Calculated properties

When NbTiN₂ (space group No. 187) is calculated with r2SCAN meta-GGA, the D(E) averaged from about 0.2 eV below to about 0.2 eV above E_F is 0.617 states/eV per atom and the mean magnitude of the group velocity on the Fermi surface is 2.363 10⁵ m/s.